Simulation summary

## Mg substituting for Ga near the a-Al2O3/a-InGaZnO4 interface, distance from interface 1 into the amorphous InGaZnO4: 2.3 Å
TASK results
remark: one site in one model; a metastable level in HSE06; the glass itself may hold the carrier; includes a wider rearrangement of the stack; the same calculation in HSE06 missed its lab check
(+1/0) charge transition level above the VBM of amorphous InGaZnO4: 0.68 eV

## hafnium oxide (No. 29), B_Hf center
r2SCAN meta-GGA results
Q_Bader(B), q = +3: 2.43 e
Q_Bader(B), q = +2: 2.42 e
Q_Bader(B), q = +1: 2.42 e
Q_Bader(B), q = -1: 2.41 e

## H3PO4-mediated Si–N bond cleavage in the Si(NHSiH3)F2-NHSiH3 cluster model of SiN_x in water, 3 additional explicit water molecules, 1 M etchant, associative mechanism
ωB97M-V/SMD//B3LYP-D4 results
remark: this method missed its lab check
electronic energy of the post-reaction complex with respect to the separated reactants: -119.3 kJ mol⁻¹

## CH2CC(a) → CHCC(a) + H(a) step on the C49-TiSi2(021) slab terminated by Si (bulk cell with a < c < b)
RPBE//rev-vdW-DF2 results
activation energy from the adsorbed reactant: 1.00 eV

## a 5-atom Fe cluster on Ru(0001), lowest form found, unreacted with the surface
r²SCAN+rVV10 results
remark: this method missed its lab check; its magnetic state differs between methods
cluster binding energy per atom vs. separated adatoms on the surface (positive = bound): 0.17 eV
energy per metal atom referenced to the bulk phase of the metal: 0.35 eV
mean adsorption energy per atom relative to free atoms (positive = exothermic): 4.53 eV
E_3 + E_2 − E_N (adsorbed clusters, N the total number of atoms): 0.45 eV

## the aqueous cleavage of the Si-O bond of SiF3-OSiH3 (a cluster model of SiO2) by H3PO4 with H3O⁺, 3 further explicit waters, etchant at 1 mol/L, its parts already together, associative path
r²SCAN-D4/SMD//B3LYP-D4 results
remark: this method missed its lab check; no saddle was found, so a constrained structure stands in for it
G(TS3, Si-O breaking) − ΣG(isolated reactants) at 25 °C: 45.0 kJ mol⁻¹

## pristine Mo(110), reaction Ru(EtCp)2 → C14H17Ru* + H* (by C-H scission; Ru(EtCp)2 = bis(ethylcyclopentadienyl)ruthenium) at a full inhibitor layer of bis(dimethylamino)dimethylsilane (bound by SiMe2(NMe2)2 → SiC6H17N2* + ½ H2; 2.0 per nm²), less one molecule per cell,, 1.54 nm² slab cell, gas phase at 10 Pa
transition-state theory on optB88-vdW//r²SCAN+rVV10 results
remark: not checked against measurements; an unconfirmed saddle; assumes that the H is carried off; the inhibitors move aside, over an unknown barrier; with estimated vibrations
log10 of the net rate per site in s⁻¹ at 150 °C, for this reaction in the absence of competing ones: 4.2
log10 of the net rate per site in s⁻¹ at 250 °C, for this reaction in the absence of competing ones: 4.1
log10 of the net rate per site in s⁻¹ at 350 °C, for this reaction in the absence of competing ones: 4.1

## gas-phase dissociation ZrF4(NMe3)⁻ → ZrF3(NMe3)⁻ + F
ωB97M-V//ωB97X-D3(BJ) results
remark: not checked against measurements; the ion is at best metastable; a dipole-bound anion wouldn't show in this basis
D(0 K): 6.31 eV

## dissociative electron attachment to gas-phase CHBr2 yielding CBr2⁻ + H
CCSD(T)//ωB97X-D3(BJ) results
remark: not checked against measurements
thermochemical onset at 0 K: 1.75 eV

## a-In–Ga–Zn–O with cation ratio In:Ga:Zn = 3:1:1, In atom (neighbours O at 2.13, 2.14, 2.18, 2.22 and 2.29 Å; H at 1.91 Å; nearest metal Zn at 3.09 Å; 1.91 Å from the defect) at an O vacancy holding one H (charge +1; as H on metal; the missing O was bonded to 3 In; nearest metals In at 2.0 Å, In at 2.1 Å, In at 2.2 Å, In at 3.2 Å and Ga at 3.6 Å)
LAK ΔSCF on r²SCAN geometries results
remark: not checked against measurements; a learned potential made the glass; without the cell's charged background, about 0.2 eV higher per unit of positive charge
In 3d BE shift vs. mean In BE of the defect-free film: 0.09 eV

## SiI3N(CH3)2* dissociation to N(CH3)2* + SiI3* on Mo3Si(110)-Si
r²SCAN+rVV10//rev-vdW-DF2 results
remark: not checked against measurements; an adsorbate has partly split
reaction energy for separately adsorbed reactants and products: -1.19 eV

## isolated hydrogen adatom on an unsupported 2H-WSe2 monolayer
r²SCAN+rVV10 results
remark: the same atoms are lower as another defect; not checked against measurements
formation energy of the neutral defect relative to gas-phase H2: 1.97 eV

## copper (No. 225), shear plane (001), shear direction [110], remaining stresses zero
r2SCAN meta-GGA results
Cu–Cu distance for the most elongated Cu–Cu neighbor pair under 0% shear strain: 2.527 Å
Cu–Cu distance for the most elongated Cu–Cu neighbor pair under 1.4% shear strain: 2.540 Å
Cu–Cu distance for the most elongated Cu–Cu neighbor pair under 3.5% shear strain: 2.562 Å
Cu–Cu distance for the most elongated Cu–Cu neighbor pair under 7% shear strain: 2.603 Å
Cu–Cu distance for the most elongated Cu–Cu neighbor pair under 10.5% shear strain: 2.648 Å
Cu–Cu distance for the most elongated Cu–Cu neighbor pair under 14% shear strain: 2.696 Å

## the reaction CO2* → CO* + O* on Al/Ir-terminated IrAl(110)
RPBE//rev-vdW-DF2 results
remark: the reactant is unbound in this method, so this means little
activation energy from the adsorbed reactant: 0.17 eV

## I⁻ production by DEA to gas-phase AlOI with AlO as the neutral fragment
B2GP-PLYP-D3(BJ)//ωB97X-D3(BJ) results
remark: not checked against measurements
thermochemical onset at 0 K: 0.25 eV

## silicon, Ta_Si center, spin-polarized, total moment 1 μB at charge state 0 and 2 μB at charge state -1
r2SCAN meta-GGA results
remark: such energies were too low in their lab check
vertical photoluminescence energy for electron capture at charge 0: 0.23 eV
Franck-Condon photoionization energy for electron release from charge -1: 0.29 eV
vertical transition energy for radiative hole capture, initial charge state -1: 0.48 eV
vertical hole photoionization energy of the defect in charge state 0: 0.54 eV

## otherwise clean Si(001)-2×1, with its top layer of Ge, reaction C2H5* → H* + C2H4(g) (β-hydride elimination; the group's β H atom goes to a surface Ge atom that is two bonds from its site) at the two atoms of one dimer (Ge-C2H5 and Ge-H), 2.36 nm² cell
rev-vdW-DF2//r²SCAN+rVV10 results
remark: not checked against measurements; a state with two lone dangling bonds may have a lower, spin-polarized form; its electronic state is in doubt
reaction energy ΔE_r to the isolated products: 2.00 eV
energy of desorption of the gaseous product: 0.73 eV

## Mo–Re pair (neutral atoms, isolated), lab energies for Mo on stationary Re, classical scattering off the repulsive wall of the lowest electronic state found
scalar-relativistic r²SCAN results
remark: not checked against measurements
stopping cross section due to elastic nuclear collisions at 152 eV: 318 eV Å²
stopping cross section due to elastic nuclear collisions at 455 eV: 655 eV Å²
stopping cross section due to elastic nuclear collisions at 1515 eV: 1310 eV Å²
stopping cross section due to elastic nuclear collisions at 4546 eV: 2210 eV Å²

## aqueous oxidation of the Si-Si bond of SiH2-SiH2 in the ring SiH2(SiH2)3 (a cluster model of amorphous silicon) by HO2⁻, 1 M etchant, +3 explicit H2O, multi-step oxidation
ωB97M-V/SMD//B3LYP-D4 results
remark: this method missed its lab check
Gibbs free energy change from the separated reactants to the product complex at 25 °C: -538.0 kJ mol⁻¹

## L12 NbZn3, J ∥ [100] on (001), single crystal, Fuchs-Sondheimer-type diffuse surfaces with p = 0
r²SCAN + a Boltzmann size-effect model results
remark: not checked against measurements; its bulk resistivity comes from a calculation that missed its lab check
electrical resistivity at T = 295 K for a square cross-section interconnect line with 5 nm width: 44.2 micro-ohm cm
electrical resistivity at T = 295 K for a square cross-section interconnect line with 10 nm width: 27.7 micro-ohm cm
electrical resistivity at T = 295 K for a square cross-section interconnect line with 20 nm width: 19.2 micro-ohm cm

## surface step cyclo[C(CH2CH3)(SiI)CHCHCHCH]* → cyclo[C(CH2CH3)(Si)CHCHCHCH]* + I* on the Ru/Si-terminated CsCl-type RuSi(110) surface
RPBE//rev-vdW-DF2 results
remark: close to its periodic image, so may depend on the cell's size; DFT didn't follow the whole path
activation energy from the adsorbed reactant: 0.49 eV

## Cl atom adsorbed on the clean Ti(0001) surface, adsorbate loading of 0.84 per nm²
RPBE results
remark: the slab's magnetism is unchecked
shortest bond from adsorbate Cl to surface Ti: 2.54 Å

## borosilicate glass (BSG) with 4 B atoms per 15 Si atoms (Si30B8O72 cell), reaction B-O + H2O → B-OH + H-O of one molecule with one B-O bond, one representative bond, r = 1.36 Å, attacked atom B (neighbors O ×3), leaving atom O (neighbors B ×1, Si ×1, bond angle 150°)
rev-vdW-DF2 on r²SCAN+rVV10 geometries results
remark: barely checked against measurements; the glass is a bond-switching model; probably about 0.2 eV too low, to judge by coupled cluster on molecules
barrier height ΔE‡ relative to the infinitely separated molecule and glass: 0.57 eV
activation energy relative to the molecule's lowest-energy state next to the bond: 1.09 eV

## gas-phase reaction MoOCl4 + SiF(OH)(OSiH3)2 → Mo(OSiF(OSiH3)2)(OH)Cl4, second reactant: a molecular model of a silanol beside a fluoride; surface modeled: silica
ωB97X-D3(BJ) (ωB97X-V for some structures) results
activation entropy at 298 K and 1 bar relative to the separated reactants on the singlet surface: -208.6 J/(mol K)
ZPE contribution to ΔH‡ relative to the separated reactants on the singlet surface: -5.0 kJ mol⁻¹